Computed values

O-vacancy defect near the interface of an amorphous ZrO2 film on amorphous Al2O3, 0.1 Å into the amorphous Al2O3 from interface 1, at a site bonded to 2 Al + 1 Zr | DFT (r2SCAN) (remark: one site in one model; a metastable level in HSE06; the glass itself may hold the carrier; includes a wider rearrangement of the stack; not converged with the cell's size; a lower structure may be missing; the same calculation in HSE06 missed its lab check) | thermodynamic transition level ε(+2/+1) relative to the valence band maximum of amorphous ZrO2 3.93 eV